DFT results

* HfTiCoIn in P4mm: PET-OMat-S (machine-learned potential) (remark: without LO-TO splitting) highest Γ-point phonon frequency 214 cm⁻¹
* CaMoO6Te in #113: DFT-HSE06 50th-percentile optical transition energy 8.368 eV
* Ge4NbTa3Y2 in #21: DFT-PBEsol (remark: doubtful: it relaxed to a cell whose proportions differ from the given one's by over 8%) cell volume per atom 19.0 Å³ per atom
* TiNiSi in P-62m: DFT-PBEsol density of states within about 0.2 eV of the Fermi energy 0.647 states/eV per atom, G_VRH 105.9 GPa, Hill-averaged Young's modulus 267.4 GPa, C11 306.3 GPa, C12 121.2 GPa, C13 134.6 GPa
* Br6IrNaRb2 in #164, (10-10)-oriented surface, 6.4 Å film: DFT-HSE06 calculated electronic band gap 3.33 eV
* Ag2Co3Cu2 in #160, (11-20)-oriented surface, 6.5 Å film: DFT-r2SCAN magnetic moment 0.83 μB per atom
* AgAl2Ni in #123: DFT-HSE06 density of states within about 0.2 eV of the Fermi energy 0.185 states/eV per atom, average Fermi velocity 11.38 10⁵ m/s
* Cu2HgGeSSe3 in Cm, (010) surface, 12.1 Å film: DFT-PBEsol E_surf 0.51 J/m2
* Nb2FePtSn2 in Fdd2, Tl substituting for Sn, 1 in 8: PET-OMat-S (machine-learned potential) ΔE_sub 1.49 eV
* Ca2FeN2 in #12, (001)-oriented surface, 5.6 Å film: SevenNet-0 (machine-learned potential) (remark: not the ground state) E_surf 0.71 J/m2
* ScSiTi in #129, (001)-oriented surface, 21.5 Å film: optPBE-vdW work function Φ 3.39 eV
* S6Sn2Te in #162, two-dimensional structure, 2 layers: rVV10 conduction band minimum below the vacuum level 5.33 eV
* Co3La7Y in #143, neutral vacant La site (Va_La) (site 2 of 3), 33-atom cell, from the pure elements: DFT-r2SCAN (remark: doubtful: this method may have relaxed the cell to another structure than the given one) defect formation enthalpy ΔHf 1.41 eV
* Al2Hf2Pt in #127, Ga atom occupying an Al lattice site (Ga_Al), 1 in 16: DFT-PBEsol density of states within about 0.4 eV of the Fermi energy 0.410 states/eV per atom
* Al4As4CdSe in #160, (11-20)-oriented surface, 8.1 Å film: DFT-PBEsol conduction band minimum below the vacuum level 4.18 eV
* FeN2Sr in #14, (010)-oriented surface, 15.3 Å film: DFT-HSE06 work function Φ 2.44 eV